First-principles data

Calculations on Te₂Se in P6₃mc (initially P63mc) with B3LYP yield a calculated smallest direct gap of 1.271 eV.

Calculations on Ca₈Bi₃PO₂ in Amm2 with HSE yield a calculated smallest direct gap of 1.927 eV.

With HSE06+D3(BJ), we obtain for C₁₈H₁₂N₂S₂ in P1̄ (at p = 2 GPa) a calculated band gap of 0.72 eV.

With GGA-PBEsol, we obtain for Zr₈In₄Zn₃Ga in I4/mmm a calculated band gap of 0.00 eV.

With r²SCAN, we obtain for Ga₇P₆Sb in Cm a density of 4.436 g/cm³, a mean distance to the nearest neighbour of 2.374 Å, a lattice constant a of 12.99 Å, a lattice constant b of 3.921 Å, a lattice constant c of 11.75 Å and a β of the conventional cell of 95.72 °.

Calculations on K₂LiScBr₆ in I4/m (+0.75% (001) biaxial strain) with PET-OMat-S (machine-learned potential) yield a volume of 30.9 Å³/atom.

With PET-MAD-S 1.6 (machine-learned potential), we obtain for B2 AgLa a formation energy of -0.26 eV/atom.

Calculations on C₅H₄Cl₂OS₂ in C2/c (lattice fixed to that of C₅H₄Br₂OS₂) with HSE06+D3(BJ) yield a calculated band gap of 4.27 eV.

With evGW@r2SCAN, we obtain for C₁₀H₁₂N₂ in P2₁/c (at p = 1 GPa) a calculated band gap of 6.81 eV.

With PET-OMAD-S (machine-learned potential), we obtain for MgCdGe in F-43m (+0.75% uniaxial strain along [111]) an energy relative to the unstrained cell of 0.221 meV/atom and a uniaxial stress, positive in tension of 0.473 GPa.

Calculations on FePdS₂ in P6̄m2 with HSE yield a bulk modulus of 71 GPa.

With HSE, we obtain for Pb₃CdSe₄ in P4/mmm (+2% (100) biaxial strain) a calculated smallest direct gap of 0.883 eV.

With PET-OMat-S (machine-learned potential), we obtain for TaAgGa2 in P4/mmm (on the lattice of TaCuGa2) an elastic constant C44 of 96.06 GPa, a Poisson's ratio (Hill average) of 0.317, a longitudinal speed of sound in a polycrystal of 5.333 km/s, a transverse speed of sound in a polycrystal of 2.759 km/s and an elastic Debye temperature of 372.9 K.

Calculations on CdZrN2 in P3m1 (on the lattice of ZnZrN2) with GGA-PBEsol yield a hole mass (harmonic mean over directions) of 0.450 m_e, an elastic constant C11 of 444.8 GPa, an elastic constant C12 of 204.4 GPa, an elastic constant C13 of 223.3 GPa and an elastic constant C33 of 445.1 GPa.

Calculations on Sr₂Rh₂GeSi in P4mm (-2% (001) biaxial strain) with r²SCAN yield a strain normal to the (001) plane of 2.380 %.

Calculations on VPdSi in Pnma with AM05 yield a net magnetic moment of 0.11 μB/atom.